DFT results

compound, symmetry, system, functional, remark, surface formation energy [J/m²]
Bi₂O₂Se (101), I4/mmm, slab thickness = 7.4 Å, PBE+D3(BJ), doubtful: it includes the strain energy of another functional's geometry, 0.81
NbReSi4, C2/m, "(100) surface, 7.9 Å film", DFT-PBEsol, doubtful: it includes the strain energy of another functional's geometry, 2.34